Simulation summary

| crystal | space group | functional | formation energy [eV/atom] |
|---|---|---|---|
| Tl2Hg3Se4 | C2/c, No. 15 | HSE06+D3 | -0.33 |